Calculated properties

Formula  Space group  System  Functional  Computed E_gap [eV]
GaIn3P3Sb  No. 160  under uniaxial strain of +1.5% in the [1-100] direction  PBE0  1.27